| Crystal | Space group | Case | Functional | Remark | IP [eV] |
|---|---|---|---|---|---|
| Ni3Se4O10Cl2(11-1) slab | C2/m | terminated by Cl over Ni, from the bulk band edges | r²SCAN+U | - | 6.9 |
| delta-gadolinium pyrosilicate(100) slab | Pnma | terminated by Si over 2 O, from the bulk band edges | HSE | - | 7.6 |
| AgCd2InSe4(110) slab | I-42m | terminated by Cd2Se2 over AgInSe2, from the bulk band edges | HSE | - | 6.2 |
| KNd2CuS4(001) slab | Cmcm | terminated by S over Nd, from the bulk band edges | r²SCAN | 4f levels left out | 5.1 |
| monoclinic indium vanadate(001) slab | C2/m | terminated by O over V, from the bulk band edges | r²SCAN | - | 8.5 |
| GaAlO3(0001) slab | R32 | terminated by Ga over 3 O, from the bulk band edges | HSE | - | 7.7 |
| Ca3AsBr3 | Pm-3m | (310) surface, ending in CaAs (out of CaAsBr) over half a plane of Ca2Br2, CaAs (out of CaAsBr) and Ca2Br2, from the bulk band edges | HSE | - | 5.0 |
| AgCd2AlTe4(110) slab | I-42m | terminated by AgAlTe2 over Te, from the bulk band edges | r²SCAN+rVV10 | - | 5.5 |
| CaWF5(10-2) slab | C2/c | terminated by F over CaWF3, from the bulk band edges | r²SCAN+U | - | 5.1 |
| BaAl2Se4(310) slab | P4/nbm | terminated by 0.5 Se (out of 2 Se) over half a plane of Ba, 0.5 Se (out of 2 Se), half a plane of Al, 1.5 Se (out of 2 Se), half a plane of Ba, 1.5 Se (out of 2 Se) and 2 Al, from the bulk band edges | r²SCAN+rVV10 | - | 5.3 |
| LaBN2 | P-1 | (001) surface, ending in LaN over N, from the bulk band edges | r²SCAN | - | 3.0 |
| calcite-type scandium borate(01-12) slab | R-3c | terminated by half a plane of O over half a plane of BO, half a plane of O and Sc, from the bulk band edges | HSE | - | 9.2 |